## amorphous Si3N4 with NH2 and NH surface densities of 4.3 and 4.3 nm⁻², etch step (*N)2(*NH)Si(NH2) + HF(g) + H2O(g) → (*N)2(*NH)SiF + H2O(g) + NH3(g) (HF replacing NH2, with H2O as the proton's relay), initial d(Si-N) = 1.71, 1.71, 1.81, 1.85 Å at the reacting Si, 1.71 Å bond broken, cell area 1.16 nm²
rev-vdW-DF2//r2SCAN+rVV10 results
remark: not checked against measurements; one patch of a glass that a learned potential made; one site of one small amorphous model; the surface is metastable, as it has a lower form
ΔE_ads of the co-adsorbed reactant pair (negative if favorable): -1.68 eV

## α-cristobalite SiO2(101) surface with 4.9 NH2 groups per nm², etch step (*O)3Si(NH2) + HF(g) + HF(g) → (*O)2SiF(NH2) + *OH + HF(g) (HF breaking the Si-O back bond, with a second HF as the proton's relay), cell area 1.63 nm²
HSE06-D3(BJ)//r2SCAN+rVV10 results
remark: not checked against measurements; the surface is metastable, as it has a lower form
ΔE_ads of the co-adsorbed reactant pair (negative if favorable): -1.40 eV
reaction energy ΔE_r (free reactants → free products): 0.46 eV
reaction energy from separated reactants to separated products at the most favorable site found: -0.43 eV
reaction energy from separated reactants to adsorbed products: -0.13 eV

## GaN(10-10) with coadsorbed OH (one on each surface Ga) and H (one on each surface N), etch step *Ga + *NH + HF(g) + H2O(g) → *Ga-F + *NH-H + H2O(g) (HF splitting its H-F bond over Ga and NH, with H2O as the proton's relay), cell area 0.99 nm²
HSE06-D3(BJ)//r2SCAN+rVV10 results
remark: not checked against measurements
ΔE_ads of the co-adsorbed reactant pair (negative if favorable): -1.23 eV